Simulation summary

compound, system, functional, remark, result
"Si(111)-2×2 with adatoms plus rest atoms, clean", "surface Si atom (bonded to 5 Si; 1.1 Å below the adsorbate-free surface's top heavy atom) beside reacted AlMe3 (split into C2H6Al (on Si) and CH3 (on Si)), at a coverage of 0.65/nm²", PBEsol ΔSCF on r²SCAN+rVV10 geometries, "its lab check passed, but had no case like this; the real surface's full reconstruction is left out; other products may be lower", "core-level Si 2p3/2 binding energy (from the vacuum level of the adsorbate-free surface, calibrated to one measured line) 104.72 eV; core-level Si 2p3/2 binding-energy shift (relative to the substrate's own line) 0.49 eV"
"Si0.5Ge0.5(100), with OH on each dimer's Si and H on its Ge, on alternate sides of the row", "surface Si atom (bonded to O and Si, and to 2 O of the adsorbate; 1.1 Å below the adsorbate-free surface's top heavy atom) beside reacted RuO4 (split into O2Ru (on Ge and Si), O (on Si) and O (on Ge and Si)), coverage 0.82 per nm²", PBEsol ΔSCF on r²SCAN+rVV10 geometries, "its lab check passed, but had no case like this; one random arrangement of the alloy; other products may be lower", "core-level Si 2p3/2 binding energy (from the vacuum level of the adsorbate-free surface, calibrated to one measured line) 105.54 eV; core-level Si 2p3/2 binding-energy shift (relative to the substrate's own line) 1.78 eV"
(-111)-oriented monoclinic HfO2 after surface hydroxylation (2.3 × 10¹⁴ terminal and 2.3 × 10¹⁴ bridging OH groups/cm²), "Si atom (bonded to O and 3 C) of intact adsorbed SiMe3(OH), at a coverage of 0.76/nm²", HSE06 ΔSCF on r²SCAN+rVV10 geometries, "its lab check passed, but had no case like this", "core-level Si 2p3/2 binding energy (from the vacuum level of the adsorbate-free surface, calibrated to one measured line) 106.24 eV"
bare β-Si3N4(0001), "surface Si atom (bonded to 3 N, and to Mo of the adsorbate; 0.1 Å below the adsorbate-free surface's top heavy atom) beside reacted Mo(CO)6 (split into C5MoO5 (on N and Si) and CO (on N and Si)), coverage 0.67 per nm²", HSE06 ΔSCF on r²SCAN+rVV10 geometries, "its lab check passed, but had no case like this; the surface is metastable, as it has a lower form; other products may be lower", "core-level Si 2p3/2 binding energy (from the vacuum level of the adsorbate-free surface, calibrated to one measured line) 106.32 eV; core-level Si 2p3/2 binding-energy shift (relative to the substrate's own line) -0.49 eV"